Relaxed structures from a DFT study of Si on In's site at the In core of the perfect 60° dislocation in InP (F-43m)

They can include metastable forms and reference structures, such as a clean host or a free molecule. Learned potentials proposed many of the starting structures, and made any amorphous part.

The defect in the dipole's cell (In287P288Si, charge +1), relaxed in r2SCAN:
576
Lattice="19.6787 -20.5315 -0.9592 23.5939 20.5315 0.4259 0 0 16.707" pbc="T T T"
P 25.804 -0.463 -0.307
P 23.935 -3.844 -0.055
In 19.052 -2.973 -0.063
P 16.712 -3.88 0.04
In 26.343 -2.99 -0.047
P 21.714 -7.254 0.126
P 29.087 -7.19 0.144
In 24.118 -6.406 0.095
P 31.556 -3.57 0.113
P 21.519 -17.536 0.207
In 23.98 -16.661 0.202
P 24.141 -14.093 0.223
In 26.587 -13.26 0.23
P 26.643 -10.672 0.195
In 21.783 -9.814 0.201
In 29.077 -9.808 0.221
In 16.91 -6.417 0.207
In 31.512 -6.236 0.201
P 11.416 -0.633 0.235
In 16.84 -16.664 0.264
P 16.956 -14.117 0.332
In 19.355 -13.234 0.261
P 19.382 -10.681 0.26
In 14.63 -9.845 0.393
P 14.554 -7.318 0.407
P 12.251 -10.712 0.531
In 12.06 -3.085 0.453
In 34.145 -2.875 0.463
In 9.827 -6.618 0.638
P 42.129 -0.466 0.58
In 37.474 0.479 0.655
P 38.028 2.979 0.749
P 7.413 -7.34 0.762
P 9.8 -4.131 0.799
In 5.354 -2.939 0.928
P 34.939 -0.286 0.888
In 33.476 4.053 0.909
In 35.874 7.311 0.877
P 33.466 6.549 1.009
P 6.032 -0.453 1.138
In 1.315 0.464 1.101
P 31.123 3.183 1.085
In 31.021 10.677 1.101
In 8.568 0.381 1.163
P 9.213 2.895 1.194
In 28.662 7.349 1.169
P 28.623 9.87 1.202
In 11.795 3.604 1.28
P 11.774 6.253 1.258
P 26.314 6.423 1.303
In 14.188 7.208 1.323
P 14.208 9.828 1.26
P 21.485 9.815 1.341
In 16.641 10.677 1.325
In 23.883 10.692 1.305
P 23.95 13.248 1.342
P 16.723 13.267 1.328
In 26.346 14.147 1.293
P 16.857 2.957 1.447
In 26.447 3.881 1.358
P 19.114 6.395 1.384
In 21.518 7.253 1.371
In 19.173 14.093 1.367
P 19.399 16.657 1.432
P 26.54 16.696 1.39
In 21.861 17.544 1.436
P 14.922 -0.556 1.47
P 24.111 2.959 1.474
In 19.262 3.828 1.476
In 17.263 0.405 1.637
P 22.171 -0.461 1.733
In 24.534 0.428 1.73
P 29.463 -0.386 1.781
P 20.281 -3.851 2.045
In 22.662 -2.989 2.008
In 31.575 0.898 2.037
P 27.678 -3.793 2.079
In 15.5 -3.005 2.11
In 30.114 -2.902 2.146
P 25.377 -7.24 2.196
In 20.486 -6.403 2.208
In 27.797 -6.378 2.214
P 17.945 -17.568 2.345
In 20.369 -16.657 2.302
P 20.529 -14.1 2.343
In 22.948 -13.231 2.312
P 22.995 -10.665 2.29
P 30.277 -10.726 2.322
In 25.416 -9.817 2.275
P 18.108 -7.282 2.295
P 32.727 -7.163 2.311
In 15.796 -13.252 2.431
In 18.186 -9.829 2.352
P 15.801 -10.713 2.47
In 13.363 -6.48 2.508
In 35.196 -6.389 2.451
P 13.22 -3.961 2.519
P 35.389 -3.8 2.505
In 11.054 -9.909 2.635
In 37.915 -2.996 2.565
P 11.016 -7.405 2.709
P 38.569 -0.487 2.702
In 41.028 0.436 2.679
Si 34.091 0.768 2.761
In 6.286 -6.448 2.869
In 8.771 -3.18 2.916
In 36.969 3.887 2.852
P 6.369 -3.914 2.998
P 34.559 2.978 2.958
P 36.992 6.412 2.953
In 32.263 7.368 3.099
P 2.436 -0.431 3.189
In 4.911 0.458 3.223
P 5.479 2.988 3.249
In 29.908 4.054 3.172
P 29.873 6.556 3.246
P 32.226 9.876 3.173
P 9.517 -0.737 3.283
In 7.991 3.792 3.278
P 8.105 6.379 3.283
In 10.57 7.182 3.334
In 13.003 10.739 3.335
In 27.446 10.722 3.304
In 13.557 0.256 3.434
P 13.139 2.84 3.392
P 15.452 6.372 3.428
In 25.112 7.281 3.396
P 17.858 9.819 3.421
P 25.068 9.83 3.387
In 20.281 10.667 3.432
P 27.481 13.258 3.37
In 22.781 14.11 3.44
P 27.647 3.01 3.454
In 15.553 3.782 3.504
In 22.894 3.843 3.549
P 22.735 6.397 3.462
In 17.872 7.239 3.464
P 20.362 13.234 3.452
P 23.006 16.668 3.517
In 25.43 17.585 3.492
P 20.516 2.969 3.584
P 18.545 -0.457 3.768
P 25.791 -0.465 3.844
In 20.916 0.426 3.783
In 28.111 0.509 3.79
P 23.933 -3.845 4.122
In 19.05 -2.975 4.113
In 26.341 -2.989 4.133
P 16.71 -3.883 4.216
P 21.713 -7.255 4.302
P 29.086 -7.191 4.319
In 24.117 -6.408 4.272
P 31.556 -3.574 4.282
P 21.519 -17.537 4.386
In 16.824 -16.67 4.439
In 23.979 -16.661 4.38
P 24.14 -14.093 4.4
In 26.587 -13.261 4.407
In 19.35 -13.237 4.435
P 19.38 -10.683 4.436
P 26.643 -10.673 4.371
In 21.78 -9.816 4.376
In 29.077 -9.809 4.397
In 16.907 -6.421 4.383
In 31.511 -6.238 4.377
P 11.416 -0.634 4.412
P 16.951 -14.122 4.509
In 34.148 -2.846 4.531
In 14.623 -9.853 4.569
P 14.551 -7.325 4.582
In 12.06 -3.086 4.629
P 34.858 -0.274 4.628
P 12.244 -10.727 4.704
In 37.431 0.47 4.747
In 9.827 -6.619 4.815
P 42.131 -0.469 4.762
P 7.413 -7.341 4.939
P 38.006 2.967 4.94
P 9.8 -4.132 4.976
In 5.354 -2.939 5.107
In 33.439 3.994 5.094
P 33.455 6.505 5.142
In 35.859 7.291 5.059
P 31.087 3.123 5.22
P 6.031 -0.453 5.317
In 8.567 0.381 5.341
In 1.315 0.464 5.283
In 28.659 7.351 5.35
In 31.021 10.677 5.278
P 9.213 2.895 5.372
P 11.775 6.253 5.435
P 14.208 9.828 5.438
P 28.622 9.872 5.381
In 11.796 3.604 5.458
In 26.444 3.879 5.539
P 26.312 6.422 5.481
In 14.188 7.209 5.501
In 21.518 7.253 5.55
P 21.485 9.815 5.52
In 16.641 10.68 5.505
In 23.884 10.691 5.484
P 23.949 13.248 5.522
P 16.721 13.271 5.504
In 19.172 14.093 5.543
In 26.345 14.146 5.472
P 14.923 -0.557 5.647
P 16.858 2.956 5.624
P 19.114 6.395 5.563
P 19.396 16.657 5.612
P 26.54 16.695 5.57
In 21.859 17.542 5.613
P 24.107 2.958 5.65
In 19.262 3.828 5.654
In 17.263 0.404 5.813
P 22.169 -0.461 5.905
P 29.301 -0.439 5.932
In 24.533 0.427 5.894
P 20.281 -3.849 6.222
In 22.661 -2.989 6.185
P 27.672 -3.813 6.256
In 15.5 -3.006 6.286
In 30.107 -2.912 6.32
In 31.381 0.838 6.285
P 25.37 -7.249 6.372
In 20.489 -6.399 6.384
In 27.791 -6.391 6.392
P 17.933 -17.573 6.518
In 20.358 -16.66 6.476
P 20.523 -14.103 6.517
In 22.943 -13.235 6.487
P 22.991 -10.67 6.466
P 30.278 -10.724 6.498
In 18.194 -9.819 6.529
In 25.412 -9.824 6.452
P 18.111 -7.274 6.471
P 32.727 -7.154 6.487
In 15.815 -13.227 6.61
P 15.81 -10.693 6.647
In 35.187 -6.344 6.61
P 35.357 -3.738 6.638
In 13.363 -6.483 6.684
P 13.221 -3.963 6.694
In 37.893 -2.982 6.734
In 11.053 -9.916 6.809
P 38.499 -0.467 6.838
In 40.98 0.437 6.836
P 11.017 -7.41 6.883
In 6.287 -6.449 7.047
In 34.031 0.707 6.968
In 36.967 3.936 7.046
In 8.771 -3.179 7.093
P 37.019 6.455 7.134
P 6.37 -3.915 7.176
P 34.575 3.166 7.168
In 29.919 4.031 7.332
In 32.274 7.34 7.255
P 32.229 9.854 7.338
P 2.434 -0.433 7.369
In 4.909 0.457 7.402
P 5.479 2.987 7.426
P 29.879 6.536 7.413
P 9.517 -0.737 7.461
In 7.99 3.793 7.455
P 8.106 6.379 7.459
In 10.57 7.184 7.51
In 13.004 10.746 7.511
In 27.447 10.721 7.484
P 27.481 13.257 7.548
In 13.559 0.257 7.611
P 13.14 2.84 7.569
P 27.647 3.003 7.63
P 15.452 6.373 7.606
P 22.736 6.397 7.641
In 17.872 7.241 7.643
In 25.113 7.281 7.575
P 17.858 9.822 7.599
P 25.069 9.829 7.566
In 20.281 10.67 7.61
P 20.359 13.237 7.631
In 22.778 14.111 7.619
In 15.555 3.783 7.681
In 22.895 3.842 7.728
P 23.002 16.668 7.697
In 25.427 17.584 7.67
P 20.517 2.97 7.763
P 18.546 -0.455 7.944
P 25.747 -0.479 8.028
In 20.918 0.427 7.959
In 28.056 0.494 7.976
P 23.929 -3.852 8.299
In 19.051 -2.973 8.29
In 26.337 -2.997 8.309
In 24.115 -6.412 8.449
P 16.711 -3.879 8.393
P 26.642 -10.675 8.547
P 21.711 -7.258 8.479
P 29.086 -7.195 8.497
P 31.565 -3.573 8.461
P 21.512 -17.539 8.559
In 16.819 -16.674 8.618
In 23.974 -16.663 8.554
P 24.138 -14.095 8.575
In 26.585 -13.263 8.583
In 19.352 -13.238 8.613
P 19.381 -10.684 8.612
In 21.781 -9.818 8.553
In 29.076 -9.811 8.574
In 16.909 -6.416 8.56
In 31.509 -6.232 8.554
P 11.418 -0.635 8.588
P 16.955 -14.124 8.686
In 14.628 -9.844 8.748
P 14.553 -7.317 8.76
In 12.061 -3.087 8.805
In 34.183 -2.888 8.759
P 12.249 -10.712 8.883
P 42.099 -0.459 8.924
In 9.828 -6.621 8.989
P 34.99 -0.41 9.01
In 37.461 0.446 8.966
P 7.416 -7.349 9.111
P 38.011 2.959 9.114
P 9.802 -4.134 9.151
In 35.864 7.307 9.239
In 5.353 -2.942 9.285
In 33.451 4.06 9.285
P 33.45 6.562 9.342
P 31.099 3.163 9.407
In 31.027 10.667 9.445
P 6.028 -0.455 9.496
In 8.563 0.381 9.518
In 1.294 0.464 9.452
P 9.212 2.895 9.548
In 28.67 7.34 9.521
In 11.796 3.605 9.634
P 11.775 6.254 9.611
P 14.207 9.832 9.614
P 28.627 9.862 9.554
In 26.449 3.878 9.715
P 19.115 6.398 9.741
P 26.318 6.42 9.657
In 14.188 7.212 9.677
In 21.52 7.254 9.728
P 21.485 9.817 9.699
In 16.636 10.698 9.674
In 23.884 10.691 9.662
P 23.948 13.248 9.7
P 16.708 13.294 9.667
In 19.163 14.105 9.717
In 26.345 14.145 9.651
P 26.537 16.694 9.748
P 14.926 -0.553 9.825
P 16.86 2.958 9.802
P 24.111 2.959 9.83
In 19.265 3.83 9.833
P 19.381 16.671 9.781
In 21.846 17.549 9.788
In 17.267 0.407 9.991
P 22.16 -0.463 10.088
P 29.316 -0.425 10.093
In 24.52 0.426 10.084
P 20.281 -3.849 10.399
P 27.674 -3.81 10.432
In 22.661 -2.99 10.362
In 31.419 0.846 10.387
P 25.372 -7.248 10.549
In 15.501 -3.003 10.463
In 30.109 -2.903 10.487
P 22.993 -10.669 10.643
In 25.414 -9.823 10.629
P 18.111 -7.274 10.648
In 20.489 -6.4 10.561
In 27.792 -6.389 10.568
P 17.94 -17.571 10.696
In 20.362 -16.659 10.654
P 20.527 -14.102 10.695
In 22.945 -13.234 10.665
P 30.276 -10.727 10.675
In 18.195 -9.819 10.705
P 32.725 -7.16 10.665
In 15.815 -13.228 10.784
P 15.812 -10.693 10.824
In 35.191 -6.375 10.809
In 13.364 -6.477 10.862
P 13.222 -3.958 10.873
P 35.372 -3.79 10.863
In 37.894 -2.987 10.921
In 11.055 -9.907 10.987
In 40.998 0.436 11.03
P 11.018 -7.402 11.061
P 38.539 -0.479 11.053
In 6.291 -6.456 11.221
In 34.045 0.679 11.178
In 36.964 3.929 11.214
In 8.773 -3.181 11.268
P 34.573 3.155 11.342
P 37.022 6.45 11.308
P 6.373 -3.921 11.351
In 32.267 7.371 11.449
P 2.419 -0.429 11.54
In 29.923 4.037 11.512
P 32.226 9.88 11.524
P 9.52 -0.738 11.635
In 4.899 0.457 11.576
P 5.475 2.986 11.601
In 7.988 3.792 11.631
P 8.104 6.378 11.636
P 29.88 6.543 11.598
P 13.139 2.841 11.745
In 10.569 7.182 11.687
P 25.073 9.827 11.742
In 13.001 10.743 11.688
In 27.454 10.715 11.658
P 27.485 13.252 11.723
In 13.558 0.258 11.788
P 27.653 3.008 11.81
P 15.452 6.376 11.782
P 22.741 6.397 11.818
In 17.869 7.251 11.817
In 25.12 7.278 11.752
P 17.852 9.834 11.772
In 20.277 10.676 11.785
P 20.352 13.245 11.805
In 22.773 14.116 11.794
In 25.42 17.586 11.845
P 20.522 2.971 11.941
In 15.554 3.786 11.857
In 22.902 3.842 11.908
P 22.993 16.674 11.87
P 18.549 -0.453 12.125
In 20.922 0.428 12.145
In 28.075 0.499 12.142
P 25.762 -0.474 12.207
P 23.931 -3.849 12.476
In 19.052 -2.971 12.467
In 26.34 -2.994 12.484
In 24.117 -6.41 12.625
P 16.712 -3.878 12.571
P 31.566 -3.571 12.635
P 21.516 -17.538 12.737
In 23.976 -16.662 12.732
P 26.643 -10.674 12.725
In 21.782 -9.816 12.73
P 21.712 -7.256 12.656
P 29.087 -7.194 12.674
In 16.911 -6.415 12.737
In 31.51 -6.23 12.729
In 16.824 -16.673 12.792
P 24.139 -14.094 12.753
In 26.586 -13.262 12.76
In 19.355 -13.237 12.789
P 19.383 -10.683 12.789
In 29.077 -9.81 12.751
P 11.417 -0.632 12.767
P 16.958 -14.122 12.861
In 14.63 -9.842 12.923
P 14.554 -7.315 12.937
In 12.061 -3.084 12.983
In 34.18 -2.884 12.951
P 12.25 -10.709 13.059
P 42.108 -0.461 13.119
In 9.828 -6.618 13.169
In 37.454 0.447 13.151
P 7.416 -7.344 13.295
P 9.802 -4.132 13.33
P 34.977 -0.403 13.266
P 38.016 2.959 13.286
In 33.462 4.065 13.445
In 35.867 7.311 13.408
In 5.354 -2.942 13.456
P 33.453 6.566 13.522
In 1.299 0.465 13.637
P 31.111 3.166 13.587
In 31.026 10.672 13.635
P 6.028 -0.454 13.666
In 8.565 0.381 13.691
P 9.212 2.895 13.724
In 28.673 7.34 13.705
P 28.628 9.863 13.736
In 11.795 3.605 13.811
P 11.774 6.254 13.788
P 26.322 6.419 13.838
P 14.207 9.831 13.791
In 23.884 10.693 13.834
In 26.346 14.146 13.822
In 26.459 3.876 13.897
P 19.114 6.399 13.912
In 14.187 7.212 13.854
In 21.518 7.256 13.9
P 21.484 9.818 13.87
In 16.637 10.692 13.861
P 23.948 13.25 13.871
P 16.711 13.286 13.869
In 19.164 14.103 13.9
P 26.538 16.695 13.919
P 14.924 -0.555 14.001
P 16.858 2.958 13.978
P 24.12 2.959 14.011
In 19.263 3.831 14.006
P 19.382 16.668 13.97
In 21.847 17.549 13.969
In 17.264 0.406 14.168
P 22.18 -0.457 14.27
P 29.326 -0.424 14.271
In 24.547 0.429 14.27
In 22.664 -2.987 14.538
P 20.284 -3.846 14.576
P 27.676 -3.808 14.609
In 15.501 -3.004 14.641
In 31.418 0.855 14.574
P 25.373 -7.246 14.726
In 20.491 -6.397 14.738
In 27.793 -6.387 14.744
In 30.111 -2.903 14.658
In 20.365 -16.659 14.831
In 22.945 -13.233 14.842
P 22.992 -10.667 14.821
In 25.414 -9.822 14.806
P 18.113 -7.272 14.825
P 32.727 -7.155 14.842
P 17.941 -17.571 14.873
P 20.527 -14.101 14.874
P 30.278 -10.724 14.853
In 18.197 -9.817 14.881
In 15.821 -13.224 14.957
P 15.814 -10.69 15
In 13.364 -6.479 15.039
In 35.189 -6.357 15.002
P 13.221 -3.959 15.05
P 35.361 -3.753 15.075
In 37.895 -2.983 15.108
In 11.055 -9.909 15.165
P 11.017 -7.405 15.24
In 40.991 0.438 15.218
P 38.515 -0.47 15.252
In 6.287 -6.449 15.399
In 8.771 -3.179 15.446
In 34.031 0.71 15.41
In 36.978 3.94 15.378
P 6.37 -3.915 15.527
P 34.586 3.174 15.512
P 37.026 6.459 15.481
In 32.276 7.355 15.636
P 2.435 -0.432 15.716
In 29.935 4.031 15.688
P 32.229 9.866 15.709
P 9.517 -0.737 15.811
In 4.91 0.458 15.751
P 5.479 2.988 15.778
In 7.99 3.793 15.808
P 8.106 6.379 15.813
P 29.886 6.537 15.783
In 27.448 10.721 15.833
P 13.138 2.84 15.922
In 10.57 7.184 15.864
In 25.114 7.282 15.925
P 17.859 9.82 15.948
P 25.069 9.83 15.916
In 13.004 10.745 15.865
P 27.482 13.258 15.898
In 13.557 0.257 15.964
P 27.667 3.003 15.995
In 15.553 3.783 16.034
P 15.451 6.372 15.958
P 22.736 6.398 15.992
In 17.872 7.24 15.992
In 20.28 10.67 15.96
P 20.36 13.237 15.98
In 22.779 14.112 15.969
P 23.003 16.669 16.044
In 25.428 17.585 16.02
P 20.518 2.971 16.114
In 22.896 3.844 16.08
P 18.547 -0.455 16.299
In 20.919 0.428 16.316
In 28.128 0.5 16.349
